* NaC2Se2 [C2/m]: AM05 hole mass (harmonic mean over directions) 0.442 m_e
* Ca3SnGe2Te6 [P1]: optB88-vdW (remark: doubtful) hole mass (harmonic mean over directions) 0.221 m_e
* K4Au4Se3S [Pm]: r²SCAN hole mass (harmonic mean over directions) 1.883 m_e, highest zone-centre vibration of the computed cell 325.3 cm⁻¹, energy of mixing from KAuS and KAuSe in the Pnma structure 1.392 meV/atom
* Y2SeS2 [C2/m]: GGA-PBEsol hole mass (harmonic mean over directions) 0.499 m_e, shear modulus (Hill average) 31.38 GPa, Young's modulus (Hill average) 77.67 GPa, highest zone-centre vibration of the computed cell 298.1 cm⁻¹, energy of mixing from Y2Se3 and Y2S3 in the C2/m structure -2.708 meV/atom, Poisson's ratio (Hill average) 0.237